| Compound | Case | Method | Remark | Thermodynamically stable charge state for all Fermi levels in the gap of amorphous InGa3Zn2O8 [e] |
|---|---|---|---|---|
| O vacancy in the vicinity of the a-InGa3Zn2O8/a-Al2O3 interface | 0.7 Å into the amorphous Al2O3 from interface 1 | DFT-HSE06 | one site in one model; shallow levels aren't counted; a lower structure may be missing | 2 |